[PBE] ZnMg2O3 [Immm], (001) facet, 18.2-Å-thick slab: ⟨d_NN⟩ = 2.088 angstrom, z_max − z_min of the slab's atomic positions = 16.63 angstrom, minimum atomic pair distance r_min = 2.008 angstrom
[PBE] WGeSi [I4mm], (110) facet, 6.9-Å-thick slab: ⟨d_NN⟩ = 2.553 angstrom, z_max − z_min of the slab's atomic positions = 5.114 angstrom, minimum atomic pair distance r_min = 2.500 angstrom